First-principles data

When Mg at the W Σ3 (111) symmetric tilt GB with [1-10] tilt axis (bcc) (W substitutional site, 2.0 Å off the boundary plane, 1 solute/0.70 nm²) is calculated with r2SCAN (remark: this method missed its lab check), the energy of the segregated solute minus that of the solute on a substitutional site in bulk W is -0.49 eV.